- orthorhombic BaTm2S4 (Pnma), 600 K: r2SCAN+rVV10 phonon frequency at 50% of cumulative κ_lat (grain size 100 nm) 53 cm^-1, phonon frequency at 90% of cumulative κ_lat (grain size 100 nm) 111 cm^-1
- tetragonal LuOI (lutetium oxyiodide) (P4/nmm), 600 K: r2SCAN+rVV10 phonon frequency at 50% of cumulative κ_lat (grain size 100 nm) 74 cm^-1, phonon frequency at 90% of cumulative κ_lat (grain size 100 nm) 454 cm^-1
- rhombohedral Ba2TeS (R-3m), 600 K: r2SCAN+rVV10 phonon frequency at 50% of cumulative κ_lat (grain size 100 nm) 50 cm^-1, phonon frequency at 90% of cumulative κ_lat (grain size 100 nm) 88 cm^-1
- rhombohedral HgCdTeSe (R3m), 300 K: r2SCAN+rVV10 phonon frequency at 50% of cumulative κ_lat (grain size 100 nm) 41 cm^-1, phonon frequency at 90% of cumulative κ_lat (grain size 100 nm) 88 cm^-1
- tetragonal AlTaO4 (aluminum tantalate) (I4_1/a), 600 K: r²SCAN phonon frequency at 50% of cumulative κ_lat (grain size 100 nm) 97 cm^-1, phonon frequency at 90% of cumulative κ_lat (grain size 100 nm) 495 cm^-1
- MgScCrS4 (Imma), at 300 K: r²SCAN phonon frequency at 50% of cumulative κ_lat (grain size 100 nm) 79 cm^-1, phonon frequency at 90% of cumulative κ_lat (grain size 100 nm) 215 cm^-1
- rhombohedral CaZrN2 (R-3m), 600 K: r²SCAN phonon frequency at 50% of cumulative κ_lat (grain size 100 nm) 163 cm^-1, phonon frequency at 90% of cumulative κ_lat (grain size 100 nm) 345 cm^-1
- GaVO4 (Cmcm), at 600 K: r²SCAN phonon frequency at 50% of cumulative κ_lat (grain size 100 nm) 102 cm^-1, phonon frequency at 90% of cumulative κ_lat (grain size 100 nm) 334 cm^-1
- hexagonal AuIrS2 (P6_3/mmc), 300 K: r²SCAN phonon frequency at 50% of cumulative κ_lat (grain size 100 nm) 89 cm^-1, phonon frequency at 90% of cumulative κ_lat (grain size 100 nm) 158 cm^-1
- cubic Ba2HoRuO6 (Fm-3m), 600 K: r²SCAN phonon frequency at 50% of cumulative κ_lat (grain size 100 nm) 112 cm^-1, phonon frequency at 90% of cumulative κ_lat (grain size 100 nm) 250 cm^-1
- alpha-Hg3S2Cl2 (I2_13), 300 K: r2SCAN+rVV10 phonon frequency at 50% of cumulative κ_lat (grain size 100 nm) 17 cm^-1, phonon frequency at 90% of cumulative κ_lat (grain size 100 nm) 51 cm^-1
- Sr3CuPtO6 (C2/c), at 300 K: r²SCAN phonon frequency at 50% of cumulative κ_lat (grain size 100 nm) 72 cm^-1, phonon frequency at 90% of cumulative κ_lat (grain size 100 nm) 185 cm^-1
- orthorhombic barium disilicide (Pnma), 300 K: r²SCAN phonon frequency at 50% of cumulative κ_lat (grain size 100 nm) 38 cm^-1, phonon frequency at 90% of cumulative κ_lat (grain size 100 nm) 86 cm^-1
- orthorhombic MgCdTe2 (Amm2), 300 K: r2SCAN+rVV10 phonon frequency at 50% of cumulative κ_lat (grain size 100 nm) 31 cm^-1, phonon frequency at 90% of cumulative κ_lat (grain size 100 nm) 73 cm^-1
- tetragonal BiAl2S4 (P4/nnc), 600 K: r²SCAN phonon frequency at 50% of cumulative κ_lat (grain size 100 nm) 51 cm^-1, phonon frequency at 90% of cumulative κ_lat (grain size 100 nm) 264 cm^-1
- SrMn(BO3)2 (R-3), at 300 K: r2SCAN+U phonon frequency at 50% of cumulative κ_lat (grain size 100 nm) 100 cm^-1, phonon frequency at 90% of cumulative κ_lat (grain size 100 nm) 327 cm^-1
- β-ferric oxide, 600 K: r2SCAN+U phonon frequency at 50% of cumulative κ_lat (grain size 100 nm) 79 cm^-1, phonon frequency at 90% of cumulative κ_lat (grain size 100 nm) 216 cm^-1
- plattnerite (lead dioxide), 600 K: r²SCAN phonon frequency at 50% of cumulative κ_lat (grain size 100 nm) 78 cm^-1, phonon frequency at 90% of cumulative κ_lat (grain size 100 nm) 231 cm^-1
- Ca5Se4S (Immm), at 600 K: r2SCAN+rVV10 phonon frequency at 50% of cumulative κ_lat (grain size 100 nm) 90 cm^-1, phonon frequency at 90% of cumulative κ_lat (grain size 100 nm) 142 cm^-1
- monoclinic PdSeO4 (palladium selenate) (C2/c), 600 K: r²SCAN phonon frequency at 50% of cumulative κ_lat (grain size 100 nm) 62 cm^-1, phonon frequency at 90% of cumulative κ_lat (grain size 100 nm) 225 cm^-1
- cubic SrZr3O4F6 (Fm-3m), 300 K: r²SCAN phonon frequency at 50% of cumulative κ_lat (grain size 100 nm) 76 cm^-1, phonon frequency at 90% of cumulative κ_lat (grain size 100 nm) 272 cm^-1
- orthorhombic CsDyZnSe3 (Cmcm), 300 K: r2SCAN+rVV10 phonon frequency at 50% of cumulative κ_lat (grain size 100 nm) 46 cm^-1, phonon frequency at 90% of cumulative κ_lat (grain size 100 nm) 136 cm^-1
- monoclinic PtSeS (P2_1/m), 300 K: r2SCAN+rVV10 phonon frequency at 50% of cumulative κ_lat (grain size 100 nm) 84 cm^-1, phonon frequency at 90% of cumulative κ_lat (grain size 100 nm) 139 cm^-1
- monoclinic LaCuSe2 (P2_1/c), 300 K: r2SCAN+rVV10 phonon frequency at 50% of cumulative κ_lat (grain size 100 nm) 45 cm^-1, phonon frequency at 90% of cumulative κ_lat (grain size 100 nm) 130 cm^-1
- SnGeTe3 (P-31m), at 600 K: r2SCAN+rVV10 phonon frequency at 50% of cumulative κ_lat (grain size 100 nm) 32 cm^-1, phonon frequency at 90% of cumulative κ_lat (grain size 100 nm) 67 cm^-1
- cubic TaMnFeSn (F-43m), 600 K: r²SCAN phonon frequency at 50% of cumulative κ_lat (grain size 100 nm) 78 cm^-1, phonon frequency at 90% of cumulative κ_lat (grain size 100 nm) 135 cm^-1
- Gd3NiAlS7 (P63), at 300 K: r²SCAN phonon frequency at 50% of cumulative κ_lat (grain size 100 nm) 44 cm^-1, phonon frequency at 90% of cumulative κ_lat (grain size 100 nm) 111 cm^-1
- stannite-type CuZn2InSe4, 300 K: r²SCAN phonon frequency at 50% of cumulative κ_lat (grain size 100 nm) 48 cm^-1, phonon frequency at 90% of cumulative κ_lat (grain size 100 nm) 97 cm^-1
- orthorhombic thulium orthochromite, 600 K: r2SCAN+U phonon frequency at 50% of cumulative κ_lat (grain size 100 nm) 74 cm^-1, phonon frequency at 90% of cumulative κ_lat (grain size 100 nm) 315 cm^-1
- monoclinic PdS2 (palladium disulfide) (C2/m), 300 K: r2SCAN+rVV10 phonon frequency at 50% of cumulative κ_lat (grain size 100 nm) 83 cm^-1, phonon frequency at 90% of cumulative κ_lat (grain size 100 nm) 157 cm^-1
- rhombohedral Sr3ZnNiO6 (R-3c), 300 K: r2SCAN+U phonon frequency at 50% of cumulative κ_lat (grain size 100 nm) 80 cm^-1, phonon frequency at 90% of cumulative κ_lat (grain size 100 nm) 253 cm^-1
- CdVO3Cl (Pnma), at 300 K: r²SCAN phonon frequency at 50% of cumulative κ_lat (grain size 100 nm) 85 cm^-1, phonon frequency at 90% of cumulative κ_lat (grain size 100 nm) 528 cm^-1